DFT (PBE) gives the Co-Fe compound CoFe (#38) a density of states within about 0.2 eV of the Fermi energy of 0.877 states/eV per atom, a DOS spin polarization near EF of -62.55 % and a maximum local spin moment of 2.691 μB. In experiments on Fe0.5Co0.5 (alloy), the ordered moment is 2.9 μB (for Fe, neutron diffraction).
DFT (PBEsol) predicts that PtNiGeSi (#4) has a density of states within about 0.2 eV of the Fermi energy of 0.413 states/eV per atom.
DFT (PBEsol) predicts that rock-salt InP (#225) has a density of states within about 0.2 eV of the Fermi energy of 0.555 states/eV per atom and an average electron speed at the Fermi level of 7.270 10⁵ m/s.
DFT (PBE) gives alpha-Bi (remark: doubtful) a density of states within about 0.2 eV of the Fermi energy of 0.078 states/eV per atom.
DFT (r2SCAN) predicts that Ge2SiC(11-20) surface (#160) (8.8 Å slab) has a density of states within about 0.2 eV of the Fermi energy of 0.263 states/eV per atom.
PW91 gives the (110) surface of silver selenide (AgSe) (#216) (10.5 Å slab) a density of states within about 0.2 eV of the Fermi energy of 0.931 states/eV per atom.
DFT (PBEsol) predicts that the (100) surface of Ba-In compound BaIn4 (#139) (9.9 Å slab) has a density of states within about 0.2 eV of the Fermi energy of 0.499 states/eV per atom.
DFT (r2SCAN) predicts that tungsten molybdenum nitride (W2MoN3) (#189) (remark: doubtful) has a density of states within about 0.2 eV of the Fermi energy of 0.489 states/eV per atom.
PBE+D3(BJ) predicts that hafnium niobium selenide (HfNbSe4) (#10) has a density of states within about 0.2 eV of the Fermi energy of 0.427 states/eV per atom.
DFT (PBE) gives a two-dimensional crystal of Pt3Se4Te2 (#156) (1-layer) (remark: doubtful) a density of states within about 0.2 eV of the Fermi energy of 0.227 states/eV per atom.
LDA (VWN) predicts that face-centered cubic Au has a density of states within about 0.2 eV of the Fermi energy of 0.299 states/eV per atom and an average electron speed at the Fermi level of 13.01 10⁵ m/s.
DFT (PBE) predicts that the (10-10) surface of Y-Au-Sn compound YAuSn (#186) (4.1 Å slab) has a density of states within about 0.2 eV of the Fermi energy of 1.032 states/eV per atom.
PBEsol+SOC predicts that hcp Ru(0001) surface (#194) (4.3 Å slab) has a density of states within about 0.2 eV of the Fermi energy of 1.387 states/eV per atom.
DFT (PBE) gives the (100) surface of hafnium zirconium nitride (HfZr2N3) (#12) (13.7 Å slab) a density of states within about 0.2 eV of the Fermi energy of 0.353 states/eV per atom.
DFT (PBEsol) gives a (001)-cut slab of Li-Ag compound LiAg2 (~14 Å slab cut parallel to {0001} of the hexagonal parent structure, with Au occupying the outermost Ag sites) a density of states within about 0.2 eV of the Fermi energy of 0.285 states/eV per atom.
DFT (PBE) predicts that rock-salt MnO(001) surface (11.1 Å slab) (remark: not the ground state) has a density of states within about 0.2 eV of the Fermi energy of 0.337 states/eV per atom, a DOS spin polarization near EF of 37.48 % and a maximum local spin moment of 4.402 μB.
DFT (PBE) predicts that the (010) surface of Pt-Pd-Zn compound PtPdZn2 (#63) (8.1 Å slab) (remark: doubtful) has a density of states within about 0.2 eV of the Fermi energy of 0.356 states/eV per atom.
DFT (PBE) gives ordered W0.5Mo0.5(010) surface (#65) (11.3 Å slab) a density of states within about 0.2 eV of the Fermi energy of 0.768 states/eV per atom.
DFT (PBE) predicts that the (11-20) surface of cobalt nickel silicide (CoNiSi4) (#166) (3.7 Å slab) has a density of states within about 0.2 eV of the Fermi energy of 0.487 states/eV per atom.
DFT (PBEsol) predicts that rock-salt InN(001) surface (#225) (13.9 Å slab) (remark: doubtful) has a density of states within about 0.2 eV of the Fermi energy of 0.056 states/eV per atom.
DFT (LDA) gives iron titanium sulfide (FeTi2S4) (#12) a density of states within about 0.2 eV of the Fermi energy of 0.518 states/eV per atom.
LDA (VWN) predicts that a (001)-cut slab of Na-Tl compound NaTl (about 8 Å thick, with magnesium in place of the outermost sodium) has a density of states within about 0.2 eV of the Fermi energy of 0.694 states/eV per atom.
DFT (LDA) predicts that tetragonal YC2(100) surface (7.2 Å slab) has a density of states within about 0.2 eV of the Fermi energy of 0.355 states/eV per atom.
rev-vdW-DF2 predicts that GeSiCSn(11-20) surface (#156) (5.6 Å slab) has a density of states within about 0.2 eV of the Fermi energy of 0.371 states/eV per atom.